Calculated properties

[ωB97X-D3(BJ)] transition state for the gas-phase ligand-exchange reaction GeH3Cl + BH3 → GeH4 + BH2Cl, via the spin-singlet route: magnitude of the imaginary frequency = 344 cm-1, Ge-B distance (additional bond between the two reactants) = 2.47 Å, Ge-B Mayer bond order (additional bond between the two reactants) = 0.23, total Hirshfeld charge on the first reactant's atoms = 0.21 e
[r²SCAN+rVV10 on rescaled rev-vdW-DF2 geometries] B out-diffusion at the Ni/Si-terminated NiSi(010) surface, b < a < c, 1.7×10¹⁴ B atoms/cm², outward from the best site 2.15 to 4.3 Å down to the best site in the top 2.15 Å (remark: not checked against measurements; the saddle leads to a state with a displaced host atom; not the effective barrier, as the route passes a lower minimum that would trap the atom): energy of the saddle point relative to the starting site (without zero-point energy) = 0.31 eV
[HSE06 on r²SCAN geometries] a-InGaZnO (In:Ga:Zn = 1:3:6), O atom (bonded to 1 Ga and 2 Zn; to 1 Ga and 3 Zn without the defect; 1.68 Å from the defect) at interstitial H (charge +1; as a hydroxyl; nearest metals Zn at 2.5 Å, Ga at 2.7 Å, In at 2.8 Å, Zn at 3.0 Å and Zn at 3.1 Å) (remark: such values missed their lab check; a learned potential made the glass): quadrupole coupling C_Q of ¹⁷O = -2.96 MHz
[LC-ωPBE-D3(BJ)/SMD//B3LYP-D4] the aqueous cleavage of the Si-N bond of Si(OSiH3)2(NH2)-NHSiH3 (a cluster model of silicon oxynitride) by HO2⁻ (keeping its O-O bond), 3 further explicit waters, etchant at 1 mol/L, associative path (remark: this method missed its lab check; probably overstates the barrier, as another protonated group would leave first; ωB97M-V's Si-N barriers are far below those from measured etch rates): Gibbs energy barrier at 25 °C (largest rise from the reactants or any minimum reached first, even off the path) = 44.7 kJ/mol, log10 of the Eyring rate per bond in s⁻¹ (25 °C, 1 mol/L of etchant) = 5.0
[rev-vdW-DF2] interstitial F in the Pd(111) subsurface, F coverage of 1.7 atoms/nm², most favorable site 2.15 to 4.3 Å beneath the surface (remark: a host atom moved far off its site): height of F above the clean surface's top atoms = -2.76 Å, distance from F to the nearest Pd = 2.06 Å, Bader charge of F = -0.64 e
[RPBE on rescaled rev-vdW-DF2 geometries] F absorbed interstitially beneath the Si-terminated (10-11) surface of hexagonal MoSi2, F coverage of 1.4 atoms/nm², most favorable site 2.15 to 4.3 Å beneath the surface (remark: the same calculation in rev-vdW-DF2 missed its lab check on pure metals; metastable, as a structure with a displaced host atom lies lower): absorption energy (F taken from gaseous HF minus ½ H2, negative if exothermic) = 3.93 eV, energy relative to F on the surface = 4.94 eV
[LAK on r²SCAN geometries] diamond (space group Fd-3m) doped with 1.56 at.% substitutional bismuth on carbon sites (2.8×10²¹ atoms/cm³), periodic charge-neutral doping, pristine r2SCAN lattice constants, SOC not included (remark: not checked against measurements; its carriers are neither clearly free nor bound): shift on doping of the lowest level into which the valence band edge splits = -1.290 eV, spectral weight of the lowest level into which the valence band edge splits = 21 %, shift on doping of the second-lowest level into which the valence band edge splits = 0.359 eV, spectral weight of the second-lowest level into which the valence band edge splits = 73 %
[CCSD(T)//ωB97X-D3(BJ)] the gas-phase insertion TiBr4 + SiHCl → Ti(SiHBrCl)Br3 (remark: the same calculation in ωB97M-V missed its lab check on transition metals' reaction enthalpies): reaction enthalpy at 298 K = -117.3 kJ/mol
[r²SCAN+rVV10] (111)-oriented bixbyite In2O3 with a hydroxylated surface (bridging OH: 3.4 nm⁻²), band of the rock of CH3 bonded to Si (mixed with the antisymmetric Si-C stretch of CH3 bonded to Si; the 3rd highest in wavenumber of 3 such; 2 modes per cell) at the reacting site after the step O-H* + SiMe3(NMe2) → O-SiMe3* + HNMe2, 1.8 nm² per periodic cell (remark: such values missed their lab check in r2SCAN+rVV10; noisy force constants; the product may have lower forms): harmonic wavenumber (intensity-weighted mean) = 670 cm-1, harmonic wavenumber with D in place of H = 526 cm-1
[r²SCAN molecular dynamics] initially bare Si(100), with buckled dimers (p(2×2)), then modified (added HF: 6.8 per nm²), recoil ejection of F from the surface, kick along the outward normal to the F atom, which has 1 F-Si bond to the surface and is outermost, 1.18 nm² cell at 0 K (remark: this method missed its lab check on differences between elements' cohesive energies): threshold recoil energy (at which the F leaves as F3Si) = 7.09 eV
[r²SCAN] Zn2SnO4 (P4122) with Mo on 12.5% of the Zn sites (3.1×10²¹ cm⁻³), periodic array of neutral dopants, site beside 6 O, at the undoped r2SCAN lattice, no spin-orbit coupling (remark: the same calculation in HSE06 missed its lab check): optical effective mass of the electrons = 0.661 m_e, unscreened plasma energy = 2.54 eV
[r²SCAN ΔSCF on r²SCAN+rVV10 geometries] bare, unpassivated (10-10) GaN, C atom (in C2H5; bonded to 3 H and C; 2.4 Å above the adsorbate-free surface's top heavy atom) of reacted AlEt3 (split into C2H5Al (on Ga and N) and 2 × C2H5 (on Ga)), coverage = 1.01/nm2 (remark: its lab check passed, but had no case like this; other products may be lower): core-level C 1s binding energy (from the vacuum level of the adsorbate-free surface, calibrated to one measured line) = 289.49 eV